Simulation summary

[r2SCAN] O2 Si1, slab model of the (110) surface, about 11 Å thick, with Se for the outermost O: electron affinity = 3.78 eV
[PBEsol] trigonal barium silver sulfide (BaAg₂S₂) in #164, (11-20)-oriented surface, 4.3 Å film: electron affinity = 2.61 eV